{"formula": "silver bismuth tin telluride (AgBiSn3Te5)", "sg": "R3m", "case": "share: 15", "xc": "HSE06 with 15% exact exchange", "HSE06 gap at a Fock exchange fraction of 15% [eV]": 0.32}